When antipolar orthorhombic (Pbca) Hf0.5Zr0.5O2 with Al on 6.25% of the cation sites and compensating vacancies on 1.56% of the O sites (clamped to the polar phase's (111) plane at -2% biaxial strain, in its own lowest orientation, one quasi-random Hf15Zr15Al2O63 cell) is calculated with r2SCAN+rVV10, the mean Bader charge of Al is 2.60 e, the mean Bader charge of Hf is 2.72 e, the mean Bader charge of Zr is 2.68 e and the mean Bader charge of O is -1.37 e.